Simulation summary

formula, space group, system, functional, remark, result
Al10CuTa, "P-1, #2", "neutral aluminum-site vacancy (VAl) (next to 10 Al, 1 Cu and 1 Ta), 36-atom cell", r2SCAN, -, electronic density of states near the Fermi level (within about 0.4 eV) 0.359 states/eV per atom
Co4Rh, "Immm, #71", -, r2SCAN+rVV10, -, electronic density of states near the Fermi level (within about 0.4 eV) 0.834 states/eV per atom; degree of spin polarisation around E_F -62.61 %; highest spin magnetic moment among all atomic sites 1.963 μB
MnP-type GeRh, -, "neutral germanium-site vacancy (VGe), 32-atom cell", PBEsol, -, electronic density of states near the Fermi level (within about 0.4 eV) 0.501 states/eV per atom
Ge3V, "Pm-3n, #223", -, PBEsol, -, electronic density of states near the Fermi level (within about 0.4 eV) 0.647 states/eV per atom; degree of spin polarisation around E_F -16.93 %; highest spin magnetic moment among all atomic sites 1.357 μB
B3C3Ca, "R3m, #160", -, PBE, -, electronic density of states near the Fermi level (within about 0.4 eV) 0.297 states/eV per atom
CSi3, "P3m1, #156", "neutral oxygen at an interstitial site (O_{i}), 36-atom cell", GFN1-xTB (tight binding), -, electronic density of states near the Fermi level (within about 0.4 eV) 0.112 states/eV per atom
Ba3HfO9Pb2, "P4/mmm, #123", "neutral barium-site vacancy (VBa) (site 1 of 2), 30-atom cell", PBEsol, -, electronic density of states near the Fermi level (within about 0.4 eV) 0.672 states/eV per atom
LuNi2Si2, I4/mmm, "neutral Ni vacancy, under -1% of biaxial strain in the (001) plane, 25-atom cell", WC, -, electronic density of states near the Fermi level (within about 0.4 eV) 0.581 states/eV per atom
Ta2W2GeSi7, Imm2, -, optB88-vdW, -, electronic density of states near the Fermi level (within about 0.4 eV) 0.268 states/eV per atom
Ca2Cu6P5, "Fmmm, #69", -, r2SCAN, -, electronic density of states near the Fermi level (within about 0.4 eV) 0.192 states/eV per atom
ordered Hf0.5Ti0.5Te2, "C2/m, #12", -, r2SCAN+rVV10, -, electronic density of states near the Fermi level (within about 0.4 eV) 0.342 states/eV per atom
GeSi3C3Sn, P3m1, "In substituting for Si (next to 3 C), 1 in 12", PBEsol, -, electronic density of states near the Fermi level (within about 0.4 eV) 0.091 states/eV per atom
MoS4Ti, "P-6m2, #187", "phosphorus-for-sulfur substitution (PS) (next to 3 Ti), 1 in 16", r2SCAN+D3(BJ), -, electronic density of states near the Fermi level (within about 0.4 eV) 0.176 states/eV per atom
TiMo2NiGe8, Pm, -, vdW-DF, -, electronic density of states near the Fermi level (within about 0.4 eV) 0.409 states/eV per atom
TaW2, "Fmmm, #69", -, PBE, -, electronic density of states near the Fermi level (within about 0.4 eV) 0.496 states/eV per atom
filled skutterudite Fe4Sb12Sr, -, "ruthenium-for-iron substitution (RuFe), 25% Ru", PBE, doubtful, electronic density of states near the Fermi level (within about 0.4 eV) 0.503 states/eV per atom; degree of spin polarisation around E_F -60.57 %
CrSi4W, "C2/m, #12", "neutral oxygen at an interstitial site (O_{i}), 36-atom cell", PBEsol, -, electronic density of states near the Fermi level (within about 0.4 eV) 0.231 states/eV per atom
hexagonal PRuZr, -, "arsenic-for-phosphorus substitution (AsP) (next to 3 Ru and 6 Zr), 16.7% As", LDA, -, electronic density of states near the Fermi level (within about 0.4 eV) 0.540 states/eV per atom
C3Ge3Pb2Si4, "Cm, #8", -, r2SCAN, -, electronic density of states near the Fermi level (within about 0.4 eV) 0.167 states/eV per atom
B4N3P, "Cm, #8", "silicon-for-nitrogen substitution (SiN) (site 2 of 3), 1 in 15", PBEsol, -, electronic density of states near the Fermi level (within about 0.4 eV) 0.082 states/eV per atom
delta-MoN, "P63mc, #186", "sulfur-for-nitrogen substitution (SN) (site 2 of 2), 1 in 16", PBE, -, electronic density of states near the Fermi level (within about 0.4 eV) 0.421 states/eV per atom
TiW2CN2, P-6m2, "Bi substituting for W, 1 in 8", PBEsol, -, electronic density of states near the Fermi level (within about 0.4 eV) 0.336 states/eV per atom
GeSi7, R3, under -1.5% of biaxial strain in the (0001) plane ({111} on the underlying cubic axes), LDA, -, electronic density of states near the Fermi level (within about 0.4 eV) 0.139 states/eV per atom
CuSe2Zn, "R3m, #160", "indium-for-copper substitution (InCu), 1 in 7", SCAN, -, electronic density of states near the Fermi level (within about 0.4 eV) 0.423 states/eV per atom